MgP2 (No. 33) by r²SCAN+rVV10 -> shear modulus 24 GPa, Young's modulus 63 GPa
barium metasilicate (BaSiO3) (No. 15) by DFT (r2SCAN) -> shear modulus 34 GPa, Young's modulus 87 GPa
Ca3Au4 (R-3) by DFT (r2SCAN) -> shear modulus 18 GPa, Young's modulus 49 GPa
Ag2CuCoO4 (No. 10) by r²SCAN+U -> shear modulus 50 GPa, Young's modulus 136 GPa
InSnTe2 (No. 166) by DFT (r2SCAN) -> shear modulus 16 GPa, Young's modulus 43 GPa
MoIrSi (No. 62) by DFT (r2SCAN) -> shear modulus 136 GPa, Young's modulus 350 GPa
Zr6O2N (No. 58) by DFT (r2SCAN) -> shear modulus 104 GPa, Young's modulus 259 GPa
Y6In3O2 (No. 139) by DFT (r2SCAN) -> shear modulus 33 GPa, Young's modulus 86 GPa
GaAlN2 (P3m1) by r²SCAN+rVV10 -> shear modulus 122 GPa, Young's modulus 306 GPa
SrLa8Ir5 (No. 12) by DFT (r2SCAN) -> shear modulus 15 GPa, Young's modulus 40 GPa
Li4Sn3S8 (R-3m) by DFT (r2SCAN) -> shear modulus 22 GPa, Young's modulus 58 GPa
BiMnO(AsO4) (No. 2) by r²SCAN+U -> shear modulus 31 GPa, Young's modulus 81 GPa